Formula  Space group  System  Functional  Remark  Ionization potential (IP) [eV]  expt.
In4NAs3  R3m  (11-20) surface, 10.2 Å film  PBEsol  -  4.83  -
ilmenite-type LiNbO$_3$ (10$\bar{1}$1)  No. 148  17.3 Å thick film  vdW-DF2  -  7.67  -
In$_3$GaS$_4$  No. 8  two-dimensional crystal, 2 monolayers  LDA  doubtful  6.20  -
cadmoselite (CdSe)  -  (10$\bar{1}$0) facet, 7.4 Å thick film  PBE  -  5.65  CdSe (wurtzite, P63mc): ionisation energy 6.5 eV
ScIn$_2$GaO$_6$ (11$\bar{2}$0)  No. 187  6.9 Å thick film  PBE  -  5.72  -
chalcopyrite GaAlP$_2$ (110)  -  5.8 Å thick film  r2SCAN+D3(BJ)  -  5.78  -
InAlS$_3$ (11$\bar{2}$0)  No. 161  12.7 Å thick film  HSE06+D3(BJ)  -  7.03  -
Mg2SSe  R-3m  (11-20) surface, 3.8 Å film  r2SCAN  -  5.59  -
SnPb$_2$Mg$_3$Se$_6$ (010)  No. 12  18.5 Å thick film  PBE0@PBE  -  4.62  -
BN  No. 42  two-dimensional crystal, 2 monolayers  PBE0@PBE  -  6.94  -
BiCuSeO (100)  No. 129  3.9 Å thick film  vdW-DF-cx  -  3.86  -
SrZnPF  -  slab cut parallel to the (100) plane, ca. 8 Å thick  PBE+D3(BJ)  -  3.87  -
GaAlBAs3  P3m1  (11-20) surface, 7.7 Å film  revPBE  -  5.00  -
hexagonal La2O2S  P-3m1  (11-20) surface, 6.0 Å film  PBEsol  -  4.03  -
ZrTiO$_4$ (001)  No. 4  15.4 Å thick film  RPBE  -  3.91  -
InGaP$_2$ (100)  No. 31  8.0 Å thick film  HSEsol  -  5.92  -